DFT results

trigonal Cs2TeF6 (P31c)
functional: HSE06
energy of formation: -2.54 eV/atom

rhombohedral MnFe3Ge2O8 (R3m)
functional: r²SCAN
energy of formation: -1.64 eV/atom

cubic CaCl2 (Fm-3m)
functional: vdW-DF-cx
density: 2.51 g/cm³
expt.: CaCl2 (Pnnm): density = 2.154 g/cm³

Co2FeAl (I4/mmm), double counting: fixed, kelvin: 600
functional: PBEsol+DMFT at 600 K with a fixed double counting, paramagnetic
paramagnet's gap by DMFT: 0.0 eV
paramagnet's largest lasting local moment along one axis by DMFT: 2.5 μB
largest instantaneous local moment along one axis by DMFT: 2.74 μB